{"compound": "α-cristobalite SiO2(101) with a single-silanol density of 4.9 nm⁻²", "system": "band of the bend of CH bonded to two C and Hf (mixed with the C-C stretch of CH bonded to two C and Hf; umbrella of CH3 bonded to N; the highest in wavenumber of 6 such; 3 modes per cell) at the reacting site before the step O-Hf(C5H5)(NMe2)(OH)* + H2O → O-Hf(C5H5)(OH)2* + HNMe2 (earlier: HfCp(NMe2)3 binds at O-H and loses NMe2 as HNMe2, then H2O replaces the grafted group's NMe2 with OH, releasing HNMe2), 1.6 nm² cell", "method": "PBEsol", "remark": "such values missed their lab check in r2SCAN+rVV10", "intensity-weighted ⟨ν̃_harm⟩ [cm-1]": 1419}